Computed values

We ran GFN1-xTB (tight binding) on AlB5N6 (Amm2, No. 38) (at a pressure of 3 GPa) and found that its mean atomic volume is 9 Å^3/atom.
We ran DFT-PBEsol on a 2D form of NbWS4 (at the lattice parameters of NbWSe4) and found that its avg. NN distance rNN is 2.432 Å, its thickness d from the bottommost to the topmost atom is 3.045 Å and its average nearest-neighbor distance at the 3-coordinate S site is 2.453 Å.
We ran DFT-PBEsol on half-Heusler TiPtSn (-1.5% equibiaxial strain in (001)) and found that its volumetric mass density is 10.44 g/cm3, its avg. NN distance rNN is 2.654 Å, its shortest bond length from Ti to its first coordination sphere is 2.654 Å, its longest Ti bond length in the first coordination shell is 2.654 Å and its ε⊥ (normal to the (001) plane) is 1.711 %.
We ran SCAN on GaAsP2Te6 (P2_1, No. 4) (remark: doubtful: it includes the strain energy of another functional's geometry) and found that its formation energy is 0.1 eV atom⁻¹.